Computed values

Re5Tc2CN2 (P-6m2) (rich: C) was studied in r²SCAN, where its γ (most stable face and termination, C-rich limit) equals 1.54 J m-2 and its electron work function for the energetically most favorable surface orientation and termination in the carbon-rich limit equals 5.82 eV.
Within r²SCAN, Nb4AlC2 (Cmcm) is found to have a γ (most stable face and termination, C-rich limit) of 2.17 J m-2 and an electron work function for the energetically most favorable surface orientation and termination in the carbon-rich limit of 4.27 eV.
Within r²SCAN, Ta4Mo3PtC6 (P-6m2, no. 187) (rich: C) is found to have a γ (most stable face and termination, C-rich limit) of 1.85 J m-2 and an electron work function for the energetically most favorable surface orientation and termination in the carbon-rich limit of 4.59 eV.
Ta6B4C5 (C2/m, no. 12) (rich: C) was studied in r²SCAN, where its γ (most stable face and termination, C-rich limit) equals 1.57 J m-2 and its electron work function for the energetically most favorable surface orientation and termination in the carbon-rich limit equals 6.14 eV.